Computed values

When vanadium replacing Zn in ordered Mg0.5Zn0.5Se [P-4m2, #115] (ordered alloy) is calculated with r²SCAN+rVV10 with HSE06 band edges (remark: this method missed its lab check on levels), the no-phonon line energy for hole trapping by the defect in charge state 0 is 1.70 eV, the structural relaxation energy after a defect of charge 0 captures a hole is 0.46 eV, the avg. phonon energy (h⁺ capture at q = 0) is 25 meV, the lower-bound estimate of the Huang–Rhys parameter S for hole trapping in charge state 0 is 18.0, the classical hole capture barrier (q = 0) is 0.84 eV and the emission FWHM at 300 K for hole capture in charge state 0 is 0.38 eV. When Cl replacing C in B4C [Cm, #8] (Wyckoff 2a site, 4-fold coordinated by B, mean neighbour distance 1.56 Å) is calculated with r²SCAN with HSE06 band edges (remark: an unsure finite-size correction), the no-phonon line energy for electron trapping by the defect in charge state +3 is 2.01 eV, the relaxation energy for electron capture in charge state +3 is 0.19 eV, the average vibrational quantum for electron capture by a centre of charge +3 is 83 meV, the lower-bound Huang-Rhys factor for capture of an electron by the defect with charge +3 is 2.3, the classical electron capture barrier ΔE_b (initial charge +3) is 4.40 eV and the free-to-bound emission linewidth at 300 K (electron capture in charge state +3) is 0.31 eV. We ran r²SCAN with HSE06 band edges on Pt replacing Hf in hafnon (HfSiO4) and found that its no-phonon line energy for hole trapping by the defect in charge state -2 is 4.03 eV, its structural relaxation energy after a defect of charge -2 captures a hole is 1.08 eV, its avg. phonon energy (h⁺ capture at q = -2) is 62 meV, its classical hole capture barrier (q = -2) is 2.00 eV and its emission FWHM at 300 K for hole capture in charge state -2 is 0.67 eV. We ran DD-RSH-CAM on Ag on Al's site in luzonite Ga3AlAs4 [P-43m] (an ordered alloy) and found that its no-phonon line energy for electron trapping by the defect in charge state -1 is 1.08 eV. We ran hybrid DFT (HSE06) on Cr replacing Al in ordered AlSb0.125As0.875 [F-43m, #216] (ordered alloy, 16e site, first shell of 3 As and 1 Sb atoms, mean neighbour distance 2.49 Å) (remark: this method missed its lab check on levels) and found that its no-phonon line energy for hole trapping by the defect in charge state -1 is 0.93 eV. When Re replacing In in ordered In0.25Al0.75As [P-43m, #215] (ordered alloy) is calculated with r²SCAN with HSE06 band edges, the no-phonon line energy for electron trapping by the defect in charge state +1 is 1.38 eV, the relaxation energy for electron capture in charge state +1 is 0.11 eV and the free-to-bound emission linewidth at 300 K (electron capture in charge state +1) is 0.18 eV. When Rh replacing Zn in ordered ZnSe0.25S0.75 [P-43m, #215] (ordered alloy) is calculated with hybrid DFT (HSE06), the no-phonon line energy for hole trapping by the defect in charge state -1 is 2.14 eV, the structural relaxation energy after a defect of charge -1 captures a hole is 0.43 eV, the avg. phonon energy (h⁺ capture at q = -1) is 23 meV, the lower-bound estimate of the Huang–Rhys parameter S for hole trapping in charge state -1 is 19.1, the classical hole capture barrier (q = -1) is 1.70 eV and the emission peak energy for radiative hole capture in charge state -1 is 1.71 eV. We ran r²SCAN with HSE06 band edges on B replacing O in cubic La2O3 [Ia-3, #206] (remark: an unsure finite-size correction) and found that its no-phonon line energy for electron trapping by the defect in charge state +5 is 2.47 eV, its relaxation energy for electron capture in charge state +5 is 0.78 eV, its average vibrational quantum for electron capture by a centre of charge +5 is 46 meV, its lower-bound Huang-Rhys factor for capture of an electron by the defect with charge +5 is 17.1, its classical electron capture barrier ΔE_b (initial charge +5) is 0.92 eV and its free-to-bound emission linewidth at 300 K (electron capture in charge state +5) is 0.53 eV. When interstitial Pt in Ge4Se3S [P-1] (an ordered alloy) is calculated with r²SCAN+rVV10 with HSE06 band edges (remark: a lower state may be missing), the no-phonon line energy for electron trapping by the defect in charge state +2 is 1.08 eV, the relaxation energy for electron capture in charge state +2 is 0.46 eV, the average vibrational quantum for electron capture by a centre of charge +2 is 14 meV, the lower-bound Huang-Rhys factor for capture of an electron by the defect with charge +2 is 32.9, the classical electron capture barrier ΔE_b (initial charge +2) is 0.20 eV and the free-to-bound emission linewidth at 300 K (electron capture in charge state +2) is 0.37 eV. We ran r²SCAN with HSE06 band edges on Cu on Mg's site in MgZn3Se4 [P-43m] (an ordered alloy) (remark: this method missed its lab check on levels) and found that its no-phonon line energy for electron trapping by the defect in charge state 0 is 1.64 eV, its relaxation energy for electron capture in charge state 0 is 0.23 eV, its average vibrational quantum for electron capture by a centre of charge 0 is 21 meV, its lower-bound Huang-Rhys factor for capture of an electron by the defect with charge 0 is 10.8, its classical electron capture barrier ΔE_b (initial charge 0) is 2.18 eV and its free-to-bound emission linewidth at 300 K (electron capture in charge state 0) is 0.26 eV. When Fe replacing Cd in ordered Mg0.75Cd0.25Te [P-43m, #215] (ordered alloy) is calculated with r²SCAN+rVV10 with HSE06 band edges (remark: this method missed its lab check on levels), the no-phonon line energy for electron trapping by the defect in charge state +1 is 1.98 eV, the relaxation energy for electron capture in charge state +1 is 0.24 eV, the average vibrational quantum for electron capture by a centre of charge +1 is 27 meV, the lower-bound Huang-Rhys factor for capture of an electron by the defect with charge +1 is 8.8, the classical electron capture barrier ΔE_b (initial charge +1) is 3.17 eV and the free-to-bound emission linewidth at 300 K (electron capture in charge state +1) is 0.27 eV. When Be on Ge's site in α-quartz GeO2 [P3121] is calculated with r²SCAN with HSE06 band edges + a polaron self-interaction correction, the no-phonon line energy for electron trapping by the defect in charge state -1 is 1.81 eV, the relaxation energy for electron capture in charge state -1 is 1.03 eV, the average vibrational quantum for electron capture by a centre of charge -1 is 80 meV, the lower-bound Huang-Rhys factor for capture of an electron by the defect with charge -1 is 12.9, the classical electron capture barrier ΔE_b (initial charge -1) is 0.15 eV and the free-to-bound emission linewidth at 300 K (electron capture in charge state -1) is 0.71 eV.